First-principles data

- CsRb$_3$Cl$_4$ [Im-3m]: MACE-MPA-0 (machine-learned potential) transverse speed of sound in a polycrystal 1.665 km/s, elastic Debye temperature 171.0 K
- Zn$_4$Te$_2$SeS [P-42m]: MACE-MPA-0 (machine-learned potential) transverse speed of sound in a polycrystal 2.113 km/s, elastic Debye temperature 238.0 K
- AlGaP$_2$ [P-4m2]: GFN1-xTB (tight binding) transverse speed of sound in a polycrystal 3.533 km/s, elastic Debye temperature 418.2 K
- In$_4$Ga$_2$ScAlN$_8$ [C2]: PET-MAD-S 1.6 (machine-learned potential) transverse speed of sound in a polycrystal 3.432 km/s, elastic Debye temperature 478.0 K
- Na$_2$AgIn$_3$S$_6$ [C2/m]: PET-OMat-S (machine-learned potential) transverse speed of sound in a polycrystal 2.226 km/s, elastic Debye temperature 267.7 K
- Cs$_2$PbGeCl$_6$ [Fm-3m]: DFT-PBEsol transverse speed of sound in a polycrystal 1.757 km/s, elastic Debye temperature 184.8 K
- Al$_2$PAs [Cm]: PET-OMat-S (machine-learned potential) transverse speed of sound in a polycrystal 3.776 km/s, elastic Debye temperature 444.7 K
- Hg3CdSeSTe2 [Cm, no. 8]: DFT (LDA) transverse speed of sound in a polycrystal 1.329 km/s, elastic Debye temperature 143.9 K
- HfZrW$_2$O$_{10}$ [P1]: CHGNet 0.3.0+D3(BJ) (machine-learned potential) transverse speed of sound in a polycrystal 2.578 km/s, elastic Debye temperature 367.2 K
- WMoIrCo$_4$Cu [Pm]: PET-OMat-S (machine-learned potential) transverse speed of sound in a polycrystal 2.947 km/s, elastic Debye temperature 423.6 K
- Y$_2$AlIn$_5$ [I4/mmm]: PET-MAD-S 1.6 (machine-learned potential) transverse speed of sound in a polycrystal 2.158 km/s, elastic Debye temperature 249.3 K
- GaAlNP [P222$_1$]: DFT-r2SCAN transverse speed of sound in a polycrystal 4.363 km/s, elastic Debye temperature 583.3 K
- GeCSi$_{10}$ [Cm]: DFT-r2SCAN transverse speed of sound in a polycrystal 5.194 km/s, elastic Debye temperature 645.0 K
- Ta$_3$Nb$_3$C$_2$N$_4$ [C2]: PET-OMat-S (machine-learned potential) transverse speed of sound in a polycrystal 3.863 km/s, elastic Debye temperature 561.2 K
- Ta$_2$W$_4$C$_5$N [Cm]: PET-OMat-S (machine-learned potential) transverse speed of sound in a polycrystal 3.936 km/s, elastic Debye temperature 586.6 K
- TaNbP$_2$O$_{10}$ [P4mm]: DFT-r2SCAN transverse speed of sound in a polycrystal 3.735 km/s, elastic Debye temperature 540.7 K
- Nb4P4Se3S [C2]: PET-MAD-S 1.6 (machine-learned potential) transverse speed of sound in a polycrystal 3.291 km/s, elastic Debye temperature 423.0 K
- MnFePtNi$_9$ [Amm2]: SevenNet-0 (machine-learned potential) transverse speed of sound in a polycrystal 2.407 km/s, elastic Debye temperature 358.4 K
- MgCdInGa$_3$O$_8$ [R3m]: SevenNet-l3i5 (machine-learned potential) transverse speed of sound in a polycrystal 3.093 km/s, elastic Debye temperature 451.2 K
- Ca$_{12}$N$_4$AsP$_3$ [Pm]: PET-MAD-S 1.6 (machine-learned potential) transverse speed of sound in a polycrystal 3.881 km/s, elastic Debye temperature 464.5 K
- Nb2Mo2Se3S3 [Pm]: PET-OMat-S (machine-learned potential) transverse speed of sound in a polycrystal 2.633 km/s, elastic Debye temperature 327.2 K
- Zn3CdHg2S6 [P1]: Stillinger-Weber (force field) transverse speed of sound in a polycrystal 2.118 km/s, elastic Debye temperature 251.6 K
- Mg4ZnHg3Se2Te6 [Cm]: MACE-MPA-0 (machine-learned potential) transverse speed of sound in a polycrystal 1.639 km/s, elastic Debye temperature 170.2 K
- Ga$_2$AlInO$_6$ [R3]: DFT-PBEsol transverse speed of sound in a polycrystal 3.883 km/s, elastic Debye temperature 597.9 K
- K$_4$NiPdAs$_4$ [C2/m]: PET-OMat-S (machine-learned potential) transverse speed of sound in a polycrystal 1.733 km/s, elastic Debye temperature 188.1 K
- Mg2Cd2ZnHgO6 [Cm]: SevenNet-0+D3(BJ) (machine-learned potential) transverse speed of sound in a polycrystal 1.998 km/s, elastic Debye temperature 276.9 K
- PdPt$_3$As$_8$ [R-3]: PET-OMAD-S (machine-learned potential) transverse speed of sound in a polycrystal 2.681 km/s, elastic Debye temperature 339.6 K
- HfSc2N3 [Immm]: PET-OMAD-S (machine-learned potential) transverse speed of sound in a polycrystal 4.785 km/s, elastic Debye temperature 701.9 K
- Ga$_4$SbAs$_3$ [P-43m]: DFT-PBEsol transverse speed of sound in a polycrystal 2.674 km/s, elastic Debye temperature 305.9 K
- PbSiGeC [I2$_1$2$_1$2$_1$]: PET-OMat-S (machine-learned potential) transverse speed of sound in a polycrystal 2.359 km/s, elastic Debye temperature 289.6 K
- Li6Sb2Se5S [P1]: PET-OMat-S (machine-learned potential) transverse speed of sound in a polycrystal 2.151 km/s, elastic Debye temperature 248.5 K
- MgCdIn$_4$O$_8$ [F-43m]: DFT-r2SCAN transverse speed of sound in a polycrystal 2.919 km/s, elastic Debye temperature 410.8 K